We ran DFT-r2SCAN on Zr₆Al₂P (P6̄2m) and found that its electronic density of states at the Fermi level N(E_F) is 0.77 per eV per atom.
When NiTeO₂ (P1) is calculated with r²SCAN+U, the ΔE_f is -0.9 eV/atom.
When La₃Y (C2/m) is calculated with DFT-r2SCAN, the NN La–La separation is 3.67 Å and the minimum lanthanum–yttrium bond distance d_min is 3.70 Å.
When Ba₃Sr₂As₃ (P6₃/mcm) is calculated with r²SCAN+rVV10, the pressure derivative of the band gap is 46.8 meV/GPa, the calculated volume deformation potential of the band gap a_V is -1.55 eV, the calculated hydrostatic deformation potential of the lowest direct gap (dE/d ln V) is -1.27 eV, the logarithmic derivative of the magnetic moment with respect to volume is 0.01 and the bulk modulus B is 33.1 GPa.
We ran DFT-r2SCAN on La21Mn8Si7C12 (Fm-3m) and found that its principal component of the electric field gradient at the manganese site is 2.51 ×10²¹ V/m², its η of the EFG at Mn is 0.00, its magnitude of e²qQ/h at the Mn site is 20.0 MHz, its highest ν_NQR(Mn) is 6.01 MHz, its principal component of the electric field gradient at the carbon site is 1.22 ×10²¹ V/m² and its η of the EFG at C is 0.50.
We ran DFT-r2SCAN on Co3Ni (Imm2) and found that its calculated energy band gap is 0.0 eV.
We ran DFT-r2SCAN on ordered Hf₀.₅Ti₁.₅Rh₃ (P2₁/m) and found that its ΔE_f is -0.8 eV/atom.
When Ti2Sn3 (Cmce) is calculated with DFT-r2SCAN, the calculated energy band gap is 0.0 eV.